{"formula": "dried amorphous SiO₂ substrate with exposed, strained silicon sites and 1.4 × 10¹⁴ free OH groups per cm²", "case": "C atom (bonded to H, 2 C and Hf; one of 8 alike) of intact adsorbed Hf(MeCp)2Me(OMe), coverage = 0.69/nm2", "xc": "HSE06 ΔSCF on r2SCAN+rVV10 geometries", "remark": "not checked against measurements; one small patch, and a learned potential made the glass; the surface is metastable, as it has a lower form", "core-level C 1s binding-energy shift (relative to C bonded to H, 2 C and Hf in gaseous Hf(MeCp)2Me(OMe), 1.41, 1.42 and 2.53 Å from its heavy neighbours) [eV]": -0.08}